We ran LAK with a full core hole on r²SCAN geometries on an O atom (neighbours Ga at 1.83 Å (which has 4 O), Ga at 1.87 Å (4 O), In at 2.16 Å (5 O); 2.41 Å from the defect) at an O vacancy (charge +2; the missing O was bonded to 3 In and 1 Ga; nearest metals In at 2.2 Å, In at 2.3 Å, Ga at 2.3 Å, In at 2.7 Å and In at 3.4 Å) in InGaZnO4 quenched into the amorphous state at 270 K ps⁻¹ (1 eV smearing, energy calibration from the experimental ZnO peak position) (remark: such values missed their lab check; a learned potential made the glass; the structure isn't a minimum in HSE06) and found that its onset of the O K-edge absorption (where the cross-section reaches 0.25 Mb) is 532.65 eV, its centroid of the O K-edge absorption (over 528 to 548 eV) is 538.22 eV, its peak energy of the O K-edge absorption (1st of 2 peaks) is 534.7 eV and its peak energy of the O K-edge absorption (2nd of 2 peaks) is 543.2 eV.